Calculated properties

monoclinic ZrPd2NiSi4 [Pm], under biaxial strain of +2.25% in the (100) plane, other dimensions fixed by DFT-r2SCAN → average distance from each atom to its closest neighbor 2.388 Å, shortest Zr–neighbor distance in the first coordination shell 2.691 Å, longest Zr–neighbour distance in the first coordination sphere 3.287 Å
orthorhombic Zn8SeTe7 [Pmm2], strained +1.2% in shear between [100] and [001] by DFT-r2SCAN → average distance from each atom to its closest neighbor 2.596 Å, shortest Zn–neighbor distance in the first coordination shell 2.493 Å, longest Zn–neighbour distance in the first coordination sphere 2.656 Å
orthorhombic MnPt4CoNi3 [Imm2], under biaxial strain of +3% in the (001) plane, other dimensions fixed by DFT-PBEsol → average distance from each atom to its closest neighbor 2.590 Å, shortest Ni–neighbor distance in the first coordination shell 2.476 Å, longest Ni–neighbour distance in the first coordination sphere 2.819 Å
orthorhombic NbIr2Ru [Cmcm], lattice fixed to that of NbIr2Co by DFT-PBEsol → average distance from each atom to its closest neighbor 2.659 Å, average distance from the Ru site to its 12 nearest neighbors 2.681 Å
stannite Cu2CdSnS4, +1% strain along [110], no Poisson relaxation by DFT-HSE06 → average distance from each atom to its closest neighbor 2.385 Å, shortest Sn–neighbor distance in the first coordination shell 2.419 Å, longest Sn–neighbour distance in the first coordination sphere 2.422 Å
GeIn4STe6 [P-3m1], on the lattice of GeBi4STe6 by r²SCAN+rVV10 → average distance from each atom to its closest neighbor 2.918 Å, average distance from the In site to its 6 nearest neighbors 2.998 Å
monoclinic Pt2Co2GeSi3 [Pm], strained +5.4% in shear between [001] and [010] by DFT-r2SCAN → average distance from each atom to its closest neighbor 2.312 Å, shortest Si–neighbor distance in the first coordination shell 2.250 Å, longest Si–neighbour distance in the first coordination sphere 2.845 Å
tetragonal TiMo4Ge3 [I4/mmm], lattice fixed to that of TiRu4Ge3 by DFT-r2SCAN → average distance from each atom to its closest neighbor 2.561 Å, average distance from the Mo site to its 8 nearest neighbors 2.612 Å
Mn2AlB2 MAB phase [Cmmm], +2.4% biaxial strain in the (100) plane, other dimensions held by DFT-PBEsol → average distance from each atom to its closest neighbor 2.013 Å, shortest Al–neighbor distance in the first coordination shell 2.317 Å, longest Al–neighbour distance in the first coordination sphere 2.317 Å
monoclinic HgPbZn2S3Se [Cm], lattice fixed to that of CdHgZn2S3Se by DFT-HSE06 → average distance from each atom to its closest neighbor 2.388 Å, average distance from the Pb site to its 4 nearest neighbors 2.719 Å
CmPt2 [Fd-3m], +1% uniaxial strain along [111], other dimensions held by DFT-PBEsol → average distance from each atom to its closest neighbor 2.856 Å, shortest Pt–neighbor distance in the first coordination shell 2.697 Å, longest Pt–neighbour distance in the first coordination sphere 2.715 Å
altaite (PbTe), strained +1.2% in shear between [110] and [001] by DFT-HSE06 → average distance from each atom to its closest neighbor 3.259 Å, shortest Pb–neighbor distance in the first coordination shell 3.259 Å, longest Pb–neighbour distance in the first coordination sphere 3.259 Å